| formula | symmetry | method | remark | formation energy [eV per atom] |
|---|---|---|---|---|
| Al2Ga2In3P7 | R3m, No. 160 | PET-OMat-S+D3(BJ) (machine-learned potential) | - | -0.33 |
| Bi3AuCu | P21/m, No. 11 | PET-OMat-S (machine-learned potential) | - | 0.06 |
| Al2InNAs2 | Cm, No. 8 | DFT-r2SCAN | - | -0.53 |
| Al5P3Sb2 | R3m | mBEEF | - | -0.49 |
| AlHg2AgSe3S | Cm, No. 8 | MS0 | doubtful: it includes the strain energy of another functional's geometry | -0.45 |
| AsBi3P2 | Cm, No. 8 | MACE-MPA-0+D3(BJ) (machine-learned potential) | - | 0.10 |
| CdHg3Se2Te2 | Cmm2 | vdW-DF3-opt1 | - | -0.18 |
| SnCd4Se4Te | R3m | rVV10 | - | -0.44 |
| SrSnSeTe | Pmm2 | DFT (LDA) | doubtful: it includes the strain energy of another functional's geometry | -1.13 |
| WPtCaO6 | P312, No. 149 | DFT (LDA) | - | -2.16 |
| AlGaPdRu | F-43m, No. 216 | optB88-vdW | - | -0.57 |
| AgIrCo | I4mm, No. 107 | TPSS | doubtful: it includes the strain energy of another functional's geometry | 0.29 |
| GaAuMg2Sr | I4mm, No. 107 | DFT (LDA) | doubtful: it includes the strain energy of another functional's geometry | -0.49 |
| BiPbCsF6 | P312, No. 149 | DFT-PBEsol | - | -2.44 |
| Lu2AgP2O | C2/m | AM05 | doubtful: it includes the strain energy of another functional's geometry | -1.64 |
| In8P3As4Sb | Pm, No. 6 | DFT-HSE06 | - | -0.31 |
| Al4CoAs4Se | R3m, No. 160 | DFT-r2SCAN | - | -0.55 |
| TaPt | Cmcm | BEEF-vdW | - | -0.49 |
| Au2BaP2 | P21/m, No. 11 | DFT-HSE06 | - | -0.49 |
| GeSn6C | P3m1, No. 156 | revTPSS | doubtful: it includes the strain energy of another functional's geometry | 0.43 |
| Ga2Al2PAs2Sb | P1, No. 1 | r²SCAN+rVV10 | - | -0.44 |
| ScZnAlO4 | Imma | r²SCAN+D3(BJ) | - | -3.03 |
| NiMgP | I4/mmm, No. 139 | DFT-HSE06 | doubtful: it includes the strain energy of another functional's geometry | -0.66 |
| SnZrMg6 | Amm2, No. 38 | DFT-r2SCAN | - | -0.05 |